Computed values

Formula  Symmetry  Method  Result
tetragonal Ga2InMgBa  I-4m2, no. 119  r²SCAN  bulk modulus K 46 GPa
LuN  Fm-3m  r²SCAN  average Bader charge of Lu 1.94 e; average Bader charge of N -1.94 e
monoclinic Co3VP4O16  Pm, no. 6  r2SCAN+U  me* 9.60 mₑ
triclinic Np4LaO12  P-1, no. 2  r2SCAN+U  n(La 5d) per atom summed over filled states 1.0; VBM-referenced center of mass of the occupied La 5d partial DOS -3.31 eV; n(La 4f) per atom summed over filled states 0.2; VBM-referenced center of mass of the occupied La 4f partial DOS -2.20 eV; n(Np 6d) per atom summed over filled states 1.5; VBM-referenced center of mass of the occupied Np 6d partial DOS -3.71 eV
cubic GaZnRhNi  F-43m, no. 216  r²SCAN  DOS at the Fermi level 0.51 per eV per atom
tetragonal Ga3NbSc4  I4/mcm, no. 140  r²SCAN  zz component of the Sc electric-field-gradient tensor in its principal axis system -1.70 ×10²¹ V/m²; EFG asymmetry (Sc) 0.71; Sc NQCC (absolute value) 9.04 MHz; highest Sc NQR frequency 1.83 MHz; zz component of the Nb electric-field-gradient tensor in its principal axis system 13.4 ×10²¹ V/m²; EFG asymmetry (Nb) 0.00
cubic WV2  Fd-3m, no. 227  r²SCAN  unscreened Drude plasma frequency ħω_p 4.46 eV; first (lowest) plasmon energy 13.23 eV; total solar absorptance of an opaque surface 40 %; luminous transmittance T_lum for a 10 nm thin film 10 %; mean imaginary dielectric constant ε₂ due to interband transitions at wavelengths of 800 to 2500 nm 35
ZnIn6Bi  C2/m  r²SCAN  ε2^inter(3 eV) 6.8; ε2^inter(5 eV) 1.3
orthorhombic YLa14Ba  Amm2, no. 38  r²SCAN  mean atomic volume 39 Å3/atom
monoclinic C14H9BrOS  P2_1, no. 4  r2SCAN+rVV10 shifted to the HSE06 gap  RI (long-wavelength limit) 1.89; ε_inf 3.57; refractive index at 589 nm 1.95; double refraction at long wavelengths 0.082; birefringence Δn at 589 nm 0.092; Abbe value 21
monoclinic PaCo2K3O6  C2/m, no. 12  r2SCAN+U  magnetization M 0.5 μB/atom
triclinic Pb4O8SH2  P-1, no. 2  r2SCAN+rVV10  average Bader charge of Pb 1.37 e; average Bader charge of H 0.57 e; average Bader charge of S 4.03 e; average Bader charge of O -1.33 e
triclinic C6H20CuN10  P-1, no. 2  r2SCAN+rVV10  on-site magnetic moment m_Cu 0.62 μ_B
triclinic ZrMg5  P-1, no. 2  r²SCAN  ρλ product along the least favorable axis 18.2 ×10⁻¹⁶ Ω m²
rhombohedral LaBa2SbO6  R-3, no. 148  r²SCAN  n(Ba 5p) per atom summed over filled states 5.9; VBM-referenced center of mass of the occupied Ba 5p partial DOS -10.71 eV; n(La 5d) per atom summed over filled states 1.4; VBM-referenced center of mass of the occupied La 5d partial DOS -2.19 eV; n(La 4f) per atom summed over filled states 0.3; VBM-referenced center of mass of the occupied La 4f partial DOS -1.17 eV
cubic GaRhRuHf  F-43m, no. 216  r²SCAN  dNN(Hf–Rh) 2.70 Å; dNN(Hf–Ru) 2.70 Å; dNN(Ru–Ga) 2.70 Å
monoclinic Pd3Sr2O8  C2/m, no. 12  r2SCAN shifted to the HSE06 gap  n(589 nm) for E ⊥ bc 2.36; n (E ∥ c, λ = 589 nm) 2.62; nb(589 nm) 2.63
monoclinic Sn2Ba8Sb  C2/m, no. 12  r²SCAN  n(Ba 5p) per atom summed over filled states 6.0; Ba 5p-band center vs. EF (occupied states) -14.54 eV; n(Sn 5s) per atom summed over filled states 1.7; Sn 5s-band center vs. EF (occupied states) -6.55 eV; n(Sn 5p) per atom summed over filled states 4.3; Sn 5p-band center vs. EF (occupied states) -1.19 eV
tetragonal Al2Cu4TiSc  P4/mmm, no. 123  r²SCAN  n(Al 3p) per atom summed over filled states 2.9; Al 3p-band center vs. EF (occupied states) -3.31 eV
NdMgPt  P-62m  r²SCAN  modulus of rigidity 24.2 GPa; tensile modulus 66.2 GPa; Poisson's ratio σ 0.37; crystallographic density Dx 8.91 g/cc; bulk modulus of elasticity 82.7 GPa; universal elastic anisotropy (AU) 0.26
BiO2  I4/m  r²SCAN  density of states at the Fermi energy including spin-orbit interaction 0.42 per eV per atom
Li2TlBi  Fm-3m  r²SCAN  average Bader charge of Li 0.88 e; average Bader charge of Tl -0.31 e; average Bader charge of Bi -1.44 e
hexagonal Ir12Sr2Si7  P-6, no. 174  r²SCAN  spectral reflectance R(λ) at 450 nm 49 %; spectral reflectance R(λ) at 550 nm 51 %; spectral reflectance R(λ) at 633 nm 51 %; spectral reflectance R(λ) at 650 nm 52 %
rhombohedral Y8BSe3S4  R-3m, no. 166  r²SCAN  plasma frequency ωp 3.01 eV; vF,rms 5.33 ×10⁵ m/s; resistivity–mean free path product (ρλ) 30.9 ×10⁻¹⁶ Ω m²; lowest plasma frequency ωp 2.91 eV; highest plasma frequency ωp in any direction 3.21 eV; figure of merit ρλ along the optimal transport axis 27.8 ×10⁻¹⁶ Ω m²
trigonal Cr2AlBa2F11  P3_2, no. 145  r2SCAN+U  dNN(Al–F) 1.78 Å; dNN(Cr–F) 1.95 Å; dNN(Ba–F) 2.67 Å
cubic YRbFr2Br6  Fm-3m, no. 225  r2SCAN+rVV10  highest Br NQR frequency 20.4 MHz
Na4Ga2S5  P21/c  r2SCAN shifted to the HSE06 gap  E_onset (direct absorption, α = 1/μm) 3.77 eV; computed onset energy in excess of the band gap Eg 0.09 eV; E_onset (direct absorption, α = 10/μm) 4.41 eV; α_dir(589 nm) 0.00 per μm; maximum theoretical PV efficiency for a 0.5-micrometer-thick absorber (direct absorption only) 0.4 %
tetragonal NaFrBr2  P4/nmm, no. 129  r2SCAN+rVV10  mean atomic volume 38 Å3/atom
hexagonal Bi2Tl  P6/mmm, no. 191  r2SCAN+rVV10  CIE L* 86; redness (a*) 5; CIE b* 5; CIELAB chroma C* 7
tetragonal CuZrGeAs  P4/nmm, no. 129  r²SCAN  CIE L* 80; redness (a*) 1; CIE b* 4; CIELAB chroma C* 4
rhombohedral CaPtB2O6  R-3, no. 148  r2SCAN shifted to the HSE06 gap  real part of the refractive index at 589 nm with the electric field perpendicular to c 2.13; n (E ∥ c, λ = 589 nm) 1.91
orthorhombic Zn4Ni4Sc3  Immm, no. 71  r²SCAN  zz component of the Zn electric-field-gradient tensor in its principal axis system -3.68 ×10²¹ V/m²; EFG asymmetry (Zn) 0.17; Zn NQCC (absolute value) 10.8 MHz; highest Zn NQR frequency 3.24 MHz